Computed values

formula; space group; system; theory; remark; result
β-Ge3N4; P63/m; (0001) surface, 4.6 Å film; HSE06@PBE; -; calculated electronic band gap 1.55 eV
InScSiGeO7; P1; -; MACE-MPA-0 (machine-learned potential); -; "Hill-averaged shear modulus GH 54.55 GPa; E_VRH 144.7 GPa; highest zone-center phonon frequency of the computed cell 1004 cm⁻¹; mixing enthalpy with respect to C2 ScInSi2O7 and C2 ScInGe2O7 4.542 meV per atom"
PtZrSi2; Pmn21; -; DFT (LDA); -; "D(E) averaged from about 0.4 eV below to about 0.4 eV above EF 0.331 states/eV per atom; Hill-averaged shear modulus GH 58.78 GPa; E_VRH 159.1 GPa"
SnPbO2; P4mm; ultrathin sheet, 2-layer slab; HSE06@PBE; doubtful; ionization energy 6.02 eV
ordered Sn0.25Si0.75; R3m; point defect Sb_Sn, substituted fraction x = 1/7; DFT (LDA); -; "calculated E_LUMO − E_HOMO 0.000 eV; calculated largest gap near EF 0.231 eV"
W2TaTi; Cmm2; (010) surface plane, thickness t = 4.5 Å; DFT-PBE; -; work function φ 4.63 eV
fluorite-type cobalt disilicide; -; (110) surface plane, thickness t = 9.4 Å; PW91; doubtful: it includes the strain energy of another functional's geometry; surface energy γ 1.67 J/m2
ordered Ga0.5Al0.5Bi; P3m1; (11-20) surface plane, thickness t = 6.7 Å; DFT-PBEsol; -; EA 4.40 eV
Co2RhRu2; R3m; (11-20) surface plane, thickness t = 5.2 Å; DFT (r2SCAN); -; calculated electronic band gap 0.00 eV
TiNb3Ru6Al2; P-3m1; (10-10) surface, 7.5 Å film; PET-OMat-S (machine-learned potential); -; surface energy γ 2.50 J/m2
ordered Ge0.2Sn0.8; C2/m; point defect As_Sn (site 3 of 4), substituted fraction x = 1/24; DFT-PBEsol; -; D(E) averaged from about 0.4 eV below to about 0.4 eV above EF 0.157 states/eV per atom
zirconium ditelluride; P-3m1; ultrathin sheet, 1-layer slab; PBE+D3(BJ); -; D(E) averaged from about 0.2 eV below to about 0.2 eV above EF 0.340 states/eV per atom
TiPtSi2; Pmn21; -; DFT-PBEsol; -; formation enthalpy -0.63 eV atom⁻¹
WSTe; R3m; ultrathin sheet, 1-layer slab; HSEsol; doubtful; ionization energy 6.22 eV
WMoSeS2Te; -; sheet; DFT-PBEsol; -; "mean nearest-neighbour distance 2.468 Å; out-of-plane distance between the outermost atoms 3.437 Å; cell parameter a 3.264 Å; b 5.632 Å; S–neighbour distance averaged over the 3 closest atoms 2.407 Å; Se–neighbour distance averaged over the 3 closest atoms 2.516 Å"
TaTi3Si4; Pmmm; -; DFT-PBEsol; -; "cell parameter a 3.564 Å; b 4.332 Å; cell parameter along the c axis 7.544 Å; crystallographic density Dx 6.230 g/cm^3; mean nearest-neighbour distance 2.587 Å; Ta–neighbour distance averaged over the 12 closest atoms 2.766 Å"